{"formula": "model 2 of the a-SiO₂/a-InGaZnO₄ interface with a nearby oxygen vacancy", "case": "6.6 angstroms inside the InGaZnO₄ (amorphous) from interface 1", "xc": "r²SCAN", "remark": "one site in one model; the glass itself may hold the carrier; a nearby site is lower; a lower state of another sort isn't counted; a lower structure may be missing; the same calculation in HSE06 missed its lab check", "Fermi level above the amorphous InGaZnO₄ VBM at which charge states +2 and 0 have equal formation energy [eV]": 1.39}
{"formula": "O vacancy with added N near the amorphous Al₂O₃/amorphous InGaZnO₄ interface", "case": "1.2 angstroms inside the Al₂O₃ (amorphous) from interface 1", "xc": "TASK", "remark": "one site in one model; one charge is only metastable; the glass itself may hold the carrier; includes a wider rearrangement of the stack; the same calculation in HSE06 missed its lab check", "Fermi level above the amorphous InGaZnO₄ VBM at which charge states +1 and 0 have equal formation energy [eV]": -0.33}